Simulation summary

Task: estimate the r²SCAN result for Zr13S24 (P-1).
Answer: number of electrons in occupied 4d states per Zr atom 2.7, number of electrons in occupied 3p states per S atom 4.6 and barycentre of the filled part of the S 3p band referenced to the Fermi energy -3.83 eV

Q: What does r²SCAN give for MgZr<sub>2</sub>Ga (#123)?
A: The number of electrons in occupied 4d states per Zr atom is 3.3, the barycentre of the filled part of the Zr 4d band referenced to the Fermi energy is -1.53 eV, the number of electrons in occupied 4s states per Ga atom is 1.2, the barycentre of the filled part of the Ga 4s band referenced to the Fermi energy is -6.68 eV, the number of electrons in occupied 4p states per Ga atom is 2.7 and the barycentre of the filled part of the Ga 4p band referenced to the Fermi energy is -2.35 eV.

Task: estimate the r²SCAN result for Ba<sub>2</sub>MgB<sub>2</sub>S<sub>6</sub> (#166).
Answer: number of electrons in occupied 5p states per Ba atom 6.0, mean energy of the filled barium 5p states measured from the valence band edge -12.74 eV, number of electrons in occupied 2p states per B atom 2.3, number of electrons in occupied 3p states per S atom 4.9 and mean energy of the filled sulfur 3p states measured from the valence band edge -2.64 eV

Q: What does r²SCAN give for MgRh<sub>3</sub>In<sub>2</sub> (#123)?
A: The number of electrons in occupied 4d states per Rh atom is 8.6, the barycentre of the filled part of the Rh 4d band referenced to the Fermi energy is -2.17 eV, the number of electrons in occupied 5s states per In atom is 1.0, the barycentre of the filled part of the In 5s band referenced to the Fermi energy is -6.64 eV, the number of electrons in occupied 5p states per In atom is 2.1 and the barycentre of the filled part of the In 5p band referenced to the Fermi energy is -3.85 eV.

Q: What does r²SCAN+rVV10 give for Rb2Na2HgAs2 (R-3m)?
A: The number of electrons in occupied 4p states per As atom is 4.6 and the mean energy of the filled arsenic 4p states measured from the valence band edge is -1.01 eV.

Q: What does r²SCAN give for Sc4MgAg (P4/mmm)?
A: The number of electrons in occupied 3d states per Sc atom is 1.9, the barycentre of the filled part of the Sc 3d band referenced to the Fermi energy is -0.99 eV, the number of electrons in occupied 4d states per Ag atom is 9.7 and the barycentre of the filled part of the Ag 4d band referenced to the Fermi energy is -5.33 eV.

Q: What does r²SCAN+U give for PaGeMoO<sub>6</sub> (#163)?
A: The number of electrons in occupied 4p states per Ge atom is 0.9, the mean energy of the filled germanium 4p states measured from the valence band edge is -5.58 eV, the number of electrons in occupied 4d states per Mo atom is 4.0, the mean energy of the filled molybdenum 4d states measured from the valence band edge is -2.52 eV, the number of electrons in occupied 2p states per O atom is 4.8 and the mean energy of the filled oxygen 2p states measured from the valence band edge is -3.41 eV.

Task: estimate the r²SCAN+rVV10 result for C<sub>8</sub>H<sub>12</sub>I<sub>2</sub>N<sub>4</sub>Se<sub>2</sub> (#2).
Answer: number of electrons in occupied 2p states per C atom 2.7, mean energy of the filled carbon 2p states measured from the valence band edge -5.87 eV, number of electrons in occupied 1s states per H atom 0.6, mean energy of the filled hydrogen 1s states measured from the valence band edge -6.90 eV, number of electrons in occupied 2p states per N atom 3.2 and mean energy of the filled nitrogen 2p states measured from the valence band edge -6.93 eV

Task: estimate the r²SCAN result for SrPd<sub>2</sub>AlSn (#129).
Answer: number of electrons in occupied 5p states per Sn atom 3.0 and barycentre of the filled part of the Sn 5p band referenced to the Fermi energy -2.66 eV

Task: estimate the r²SCAN result for Ba<sub>2</sub>Bi<sub>2</sub>O<sub>7</sub> (#74).
Answer: number of electrons in occupied 5p states per Ba atom 5.9, mean energy of the filled barium 5p states measured from the valence band edge -10.17 eV, number of electrons in occupied 6s states per Bi atom 1.0, mean energy of the filled bismuth 6s states measured from the valence band edge -8.53 eV, number of electrons in occupied 6p states per Bi atom 1.1 and mean energy of the filled bismuth 6p states measured from the valence band edge -3.66 eV

Task: estimate the r²SCAN result for Bi<sub>2</sub>ZnO<sub>4</sub> (#135).
Answer: number of electrons in occupied 6s states per Bi atom 1.6, mean energy of the filled bismuth 6s states measured from the valence band edge -8.45 eV, number of electrons in occupied 6p states per Bi atom 1.5, mean energy of the filled bismuth 6p states measured from the valence band edge -3.31 eV, number of electrons in occupied 3d states per Zn atom 9.9 and mean energy of the filled zinc 3d states measured from the valence band edge -4.04 eV

Task: estimate the r²SCAN+rVV10 result for Sn(NH2)2F2 (C2/m).
Answer: number of electrons in occupied 1s states per H atom 0.4, mean energy of the filled hydrogen 1s states measured from the valence band edge -6.02 eV, number of electrons in occupied 2p states per F atom 5.7 and mean energy of the filled fluorine 2p states measured from the valence band edge -3.07 eV